Calculated properties

Cu (Fm-3m), Mg_Cu–Cl_Cu defect pair, separated by 3.57 Å, their lattice sites by 3.57 Å, 4 host atoms adjacent to both, 108-site supercell by r2SCAN meta-GGA -> V_rel(pair) − ΣV_rel(isolated defects) 0.9 Å³, max. displacement of a matrix atom 0.12 Å, q_Bader(Mg) 1.52 e, d_min(Mg-Cu) 2.57 Å, distance of the magnesium atom from its nominal lattice position 0.03 Å, q_Bader(Cl) -0.61 e
Al (Fm-3m), pair of substitutional molybdenum (replacing aluminum) and interstitial hydrogen atoms, 108-site cell, d_pair = 4.35 Å, 1 host neighbor in common, CN(H–Al) = 4 by r2SCAN meta-GGA -> V_rel(pair) − ΣV_rel(isolated defects) 0.0 Å³, max. displacement of a matrix atom 0.15 Å, q_Bader(Mo) -2.02 e, d_min(Mo-Al) 2.72 Å, distance of the molybdenum atom from its nominal lattice position 0.03 Å, q_Bader(H) -1.17 e